At the r2SCAN meta-GGA level, C4H7I2NTe2 (Cc, no. 9) (remark: doubtful) shows a mean electron effective mass of 2.52 electron masses. According to r2SCAN+D3(BJ), CFN (Pmmn, no. 59) (under 1.5 GPa pressure) has a mean electron effective mass of 0.66 electron masses. According to HLE16, AuAlS2 (P4_2/m, no. 84) has a mean electron effective mass of 2.34 electron masses. According to HSE06+D3(BJ), Si2H7N3O2 (P-1) has a mean electron effective mass of 2.45 electron masses.